Ca$_{3}$Zn$_{2}$Ge$_{4}$ (calcium zinc germanide) (space group C2/m)
functional: optB88-vdW
DOS near E$_{F}$ (about ±0.2 eV): 0.205 states/eV per atom

PtNb$_{2}$S$_{4}$Se$_{2}$ (space group C2/m), 2D sheet, 2-layer stack
functional: HSE06+D3(BJ)
DOS near E$_{F}$ (about ±0.2 eV): 0.130 states/eV per atom

Ti$_{3}$Ga$_{2}$O (titanium gallium oxide) (space group P4$_{1}$32), $\mathrm{Pb_{Ga}}$, 1 out of 8
functional: GGA-PBEsol
DOS near E$_{F}$ (about ±0.4 eV): 0.446 states/eV per atom

copper(I) gallium oxide (CuGaO$_{2}$) (space group Cmcm)
functional: LAK
calculated band gap: 1.45 eV
experiment: CuGaO2 (delafossite): optical gap = 3.6 eV (direct absorption edge)

intermetallic Ta$_{2}$MnFe(110) slab (space group Fm-3m), film 4.3 angstroms in thickness
functional: r2SCAN+SOC
DOS near E$_{F}$ (about ±0.2 eV): 0.812 states/eV per atom
maximum local spin moment: 2.858 μ_B
max. abs. orbital moment on a single atom: 0.057 μ_B

intermetallic VW$_{3}$ (space group Fm-3m)
functional: PBEsol+DMFT
maximum long-time d-shell magnetic moment in the paramagnetic phase: 0.059 μ_B
largest instantaneous d-electron local moment: 1.787 μ_B
m*/m$_{band}$: 1.064

intermetallic LuNiPb (space group P-62m)
functional: MS-PBEl
calculated band gap: 0.00 eV

cupric sulfate (CuSO$_{4}$) (space group P2$_{1}$/m), 2D sheet, 3-layer stack
functional: r2SCAN+D4
remark: not the ground state; doubtful
hole effective mass (harmonic mean over directions): 3.304 mₑ

elemental iron (Fe) (space group P6/mmm)
functional: PBEsol+SOC
magnetic moment per atom: 0.00 μB per atom
experiment: Fe (Im-3m): saturation moment per atom = 2.216 μB (extrapolated to 0 K)

Ti$_{2}$Te$_{3}$ (titanium telluride) (space group C2/m), (100) facet, film 6.0 angstroms in thickness
functional: r²SCAN
remark: doubtful: the gap is so narrow that the bands may be crossed or inverted
calculated band gap: 0.05 eV

HfZr$_{2}$TiSi$_{8}$ (hafnium zirconium titanium silicide) (space group Amm2)
functional: HSEsol
DOS near E$_{F}$ (about ±0.4 eV): 0.205 states/eV per atom

intermetallic Ce$_{2}$Ni$_{2}$Sn (space group Immm)
functional: GGA-PBEsol
DOS near E$_{F}$ (about ±0.2 eV): 2.145 states/eV per atom
spin polarization around the Fermi energy: 26.95 %
maximum local spin moment: 0.246 μ_B

MgIn2Bi (space group P4/mmm), neutral C interstitial, 32-atom cell
functional: HSE12s
DOS near E$_{F}$ (about ±0.4 eV): 0.372 states/eV per atom

In$_{6}$Ga$_{2}$Te$_{6}$SeS (space group P1)
functional: PET-MAD-S 1.6 (machine-learned potential)
V/N: 27.6 Å³ per atom

Hf$_{6}$O (hafnium oxide) (space group P-31m), $\mathrm{H_{i}}^{0}$, Hf-rich environment, 28 atoms per supercell
functional: GGA-PBEsol
formation enthalpy: -0.55 eV

Mg2SSe (space group Pmmn), (010) surface, 16.0 Å film
functional: optB86b-vdW
ionization potential (IP): 5.13 eV